Calculated properties

hexagonal MnNiGe was studied in RPBE, where its magnetic moment equals 1.0 μB/atom.
Within SCAN, TiMnO₃-II (remark: not the ground state) is found to have a magnetic moment of 1.0 μB/atom.
MnFe₂Ni₃ (space group C2/m) (biaxially strained by -1.5% in the (100) plane, cell otherwise fixed) was studied in DFT-r2SCAN, where its magnetic moment equals 1.8 μB/atom.
TiCr₂Ge₆ (space group C222) was studied in DFT (LDA), where its magnetic moment equals 0.1 μB/atom.